Q: What does DFT (r2SCAN) give for the 36 Zn atoms in a-In–Ga–Zn–O with cation ratio In:Ga:Zn = 1:1:2 (pristine, quenched model 6) (remark: not checked against measurements; a learned potential made the glass)?
A: The initial-state σ(ΔE$_{B}$) of Zn 1s across atoms is 0.34 eV, the initial-state min(E$_{B}$) − ⟨E$_{B}$⟩ for Zn 1s is -0.73 eV and the most positive initial-state Zn 1s chemical shift from the average binding energy of these zinc atoms is 0.87 eV.

Q: What does DFT (r2SCAN) give for the 24 Zn atoms in a-In–Ga–Zn–O with cation ratio In:Ga:Zn = 3:1:2 (pristine, quenched model 1) (remark: not checked against measurements; a learned potential made the glass)?
A: The initial-state σ(ΔE$_{B}$) of Zn 1s across atoms is 0.26 eV, the initial-state min(E$_{B}$) − ⟨E$_{B}$⟩ for Zn 1s is -0.46 eV and the most positive initial-state Zn 1s chemical shift from the average binding energy of these zinc atoms is 0.67 eV.

Q: What does DFT (r2SCAN) give for the 28 Zn atoms in a-In–Ga–Zn–O with cation ratio In:Ga:Zn = 2:1:2 (pristine, quenched model 3) (remark: not checked against measurements; a learned potential made the glass)?
A: The initial-state σ(ΔE$_{B}$) of Zn 1s across atoms is 0.24 eV, the initial-state min(E$_{B}$) − ⟨E$_{B}$⟩ for Zn 1s is -0.46 eV and the most positive initial-state Zn 1s chemical shift from the average binding energy of these zinc atoms is 0.58 eV.

Task: estimate the DFT (r2SCAN) result for the 14 Zn atoms in a-In–Ga–Zn–O with cation ratio In:Ga:Zn = 2:2:1 (pristine, quenched model 1) (remark: not checked against measurements; a learned potential made the glass).
Answer: initial-state σ(ΔE$_{B}$) of Zn 1s across atoms 0.22 eV, initial-state min(E$_{B}$) − ⟨E$_{B}$⟩ for Zn 1s -0.37 eV and most positive initial-state Zn 1s chemical shift from the average binding energy of these zinc atoms 0.36 eV

Q: What does DFT (r2SCAN) give for the 36 Zn atoms in amorphous ternary oxide containing indium and zinc in a mole ratio of 1 to 1 (pristine, quenched model 2) (remark: not checked against measurements; a learned potential made the glass)?
A: The initial-state σ(ΔE$_{B}$) of Zn 1s across atoms is 0.23 eV, the initial-state min(E$_{B}$) − ⟨E$_{B}$⟩ for Zn 1s is -0.51 eV and the most positive initial-state Zn 1s chemical shift from the average binding energy of these zinc atoms is 0.43 eV.

Q: What does DFT (r2SCAN) give for the 24 Zn atoms in reduced-density amorphous InGaZnO$_{4}$ (ρ = 5.24 g cm⁻³) (pristine, quenched model 7) (remark: not checked against measurements; a learned potential made the glass)?
A: The initial-state σ(ΔE$_{B}$) of Zn 1s across atoms is 0.35 eV, the initial-state min(E$_{B}$) − ⟨E$_{B}$⟩ for Zn 1s is -0.65 eV and the most positive initial-state Zn 1s chemical shift from the average binding energy of these zinc atoms is 0.68 eV.

Q: What does DFT (r2SCAN) give for the 36 Zn atoms in a-In–Ga–Zn–O with cation ratio In:Ga:Zn = 5:1:6 (pristine, quenched model 2) (remark: not checked against measurements; a learned potential made the glass)?
A: The initial-state σ(ΔE$_{B}$) of Zn 1s across atoms is 0.26 eV, the initial-state min(E$_{B}$) − ⟨E$_{B}$⟩ for Zn 1s is -0.67 eV and the most positive initial-state Zn 1s chemical shift from the average binding energy of these zinc atoms is 0.37 eV.

Task: estimate the DFT (r2SCAN) result for the 54 Zn atoms in amorphous ternary oxide containing indium and zinc in a mole ratio of 1 to 3 (pristine, quenched model 3) (remark: not checked against measurements; a learned potential made the glass).
Answer: initial-state σ(ΔE$_{B}$) of Zn 1s across atoms 0.31 eV, initial-state min(E$_{B}$) − ⟨E$_{B}$⟩ for Zn 1s -0.77 eV and most positive initial-state Zn 1s chemical shift from the average binding energy of these zinc atoms 0.88 eV

Q: What does DFT (r2SCAN) give for the 48 Zn atoms in a-In–Ga–Zn–O with cation ratio In:Ga:Zn = 1:1:4 (pristine, quenched model 3) (remark: not checked against measurements; a learned potential made the glass)?
A: The initial-state σ(ΔE$_{B}$) of Zn 1s across atoms is 0.26 eV, the initial-state min(E$_{B}$) − ⟨E$_{B}$⟩ for Zn 1s is -0.53 eV and the most positive initial-state Zn 1s chemical shift from the average binding energy of these zinc atoms is 0.52 eV.

Q: What does DFT (r2SCAN) give for the 12 Zn atoms in a-In–Ga–Zn–O with cation ratio In:Ga:Zn = 4:1:1 (pristine, quenched model 3) (remark: not checked against measurements; a learned potential made the glass)?
A: The initial-state σ(ΔE$_{B}$) of Zn 1s across atoms is 0.17 eV, the initial-state min(E$_{B}$) − ⟨E$_{B}$⟩ for Zn 1s is -0.26 eV and the most positive initial-state Zn 1s chemical shift from the average binding energy of these zinc atoms is 0.26 eV.